First-principles data

Calculations on a surface Al atom (bonded to F and 3 N; 1.7 Å below the adsorbate-free surface's top heavy atom) beside intact adsorbed EtSH on AlN(0001) with 0.75 F per top-layer Al atom (surface coverage 1.00 nm⁻²) with r2SCAN ΔSCF on r2SCAN+rVV10 geometries (remark: its lab check passed, but had no case like this; the slab has an unscreened polarization field; a bond of the surface opens) yield a core-hole screening contribution to the Al 2p3/2 BE shift relative to the substrate signal of 0.40 eV.